Calculated properties

* bilayer of H-WSTe (S-W-Te from the bottom) on H-WSTe (Te-W-S from the bottom) in AbA AcA stacking, anion positions in capital letters, lowest atomic plane first: r²SCAN+rVV10 (remark: not checked against measurements) energy relative to AbA BaB stacking 73.89 meV per unit cell, interlayer spacing between the facing atomic planes 3.658 Å